First-principles data

Na4H4ClF7 (space group Cm) | HSE | ΔE_mix vs. Pnnm NaHF2 and Pnnm NaHCl2 20.43 meV atom⁻¹